P4S10 [R3]
functional: r²SCAN+D4
bulk modulus B_0: 6 GPa

hexagonal In2S [P6_3/mmc, No. 194]
functional: r²SCAN+rVV10
bulk modulus B_0: 31 GPa

orthorhombic LaMg2Pt [Cmcm, No. 63], spin polarisation off
functional: DFT-r2SCAN
crystallographic density D_x: 6.79 g/cm3
atomisation energy per atom: 4.01 eV per atom
Fermi-level density of states: 0.516 per eV per atom

orthorhombic MoNi3P5 [Pmn2_1, No. 31]
functional: r²SCAN+rVV10
formation energy per atom: -0.48 eV per atom

tetragonal CrMo2O6 [P4_2/mnm, No. 136]
functional: r²SCAN+U
theoretical smallest direct gap: 0.23 eV

Cs4MnFe3O8 [P42/m]
functional: DFT-HSE06
theoretical E_g: 2.67 eV

trigonal ZnGaAlAs2Se(11-21) slab [P3m1, No. 156]
functional: DFT-r2SCAN
surface energy γ: 0.86 J m-2

tetragonal Cu2TaNiS4 [P-42m, No. 111], double counting: fixed, bands: pbesol, kelvin: 600
functional: PBEsol+DMFT at 600 K with no U on the anions and a fixed double counting
DMFT magnetic-ion character of the band-edge states (lesser of the two edge values, 0 if there is no gap or a broad band defines it): 24 %

tetragonal Zr2AgSi [P4/n, No. 85]
functional: DFT-r2SCAN
remark: the magnetic order is undecided
net magnetization: 0.06 μ_B/atom

tetragonal MnGaAs2 [I-42d, No. 122]
functional: DFT-r2SCAN
G-modulus: 9 GPa
Young's modulus of elasticity: 27 GPa

rhombohedral ScIrTe3 [R-3, No. 148]
functional: r²SCAN+rVV10
net magnetization: 0.00 μ_B/atom

orthorhombic BaFe2TeO6 [Cmc2_1, No. 36]
functional: DFT-r2SCAN
theoretical smallest direct gap: 2.04 eV